First-principles data

## cubic Ra2YOsO6 (Fm-3m, #225), barium incorporated on the radium sublattice (Ba_Ra), 1 out of 8
r2SCAN results
remark: not the ground state
lattice constant a: 8.450 Å
mean distance from the doped site to its 12 nearest neighbours: 2.972 Å
change in volume per atom: -0.399 %

## WAs2 (C2/m), V substituting for W, 1 in 12
r2SCAN results
density of states within about 0.4 eV of the Fermi level: 0.400 states/eV per atom

## tetragonal yttrium nickel borocarbide (YNi2B2C) (I4/mmm, #139), (100) face, 7.0 Å thick film
LDA results
remark: doubtful: it includes the strain energy of another functional's geometry
surface energy: 2.61 J/m2

## cubic Y2CoZn (110) surface (Fm-3m, #225), 12.0 Å thick film
r2SCAN results
density of states within about 0.2 eV of the Fermi level: 0.820 states/eV per atom

## orthorhombic Sc5ZrRu6 (001) surface (Immm, #71), 20.2 Å thick film
BEEF-vdW results
density of states within about 0.2 eV of the Fermi level: 0.751 states/eV per atom

## RhPdZnAl (P4mm)
HSE06 results
remark: doubtful: it includes the strain energy of another functional's geometry
formation energy: -0.98 eV/atom

## Pb2CdS3 (Immm), (001) surface, 18.2 Å film
r2SCAN results
electron affinity: 3.60 eV

## Ti2Mo6CN3 (C2), neutral Mo vacancy (next to 3 N), 36-atom cell
HISS results
density of states within about 0.4 eV of the Fermi level: 0.351 states/eV per atom